Computed values

Within LAK on r²SCAN geometries, a Zn atom (bonded to 4 O; 3.83 Å from the defect) at an O vacancy holding one H (charge +1; as H on metal; the missing O was bonded to 2 Ga and 1 Zn; nearest metals Ga at 1.8 Å, Zn at 2.0 Å, Ga at 2.8 Å, Ga at 3.5 Å and Ga at 3.6 Å) in a-GaZnO (Ga:Zn = 1:1) (remark: such values missed their lab check; a learned potential made the glass) is found to have a ⁶⁷Zn quadrupole coupling C_Q (eQV_zz/h) of 15.9 MHz.